Computed values

LAK gives Ba2In2Se5 (space group Pbca, #61) an E_form of -1.51 eV atom⁻¹.
SCAN predicts that sodalite-type Ca4Al6WO16 (space group I-43m, #217) has a calculated band-gap energy of 4.41 eV.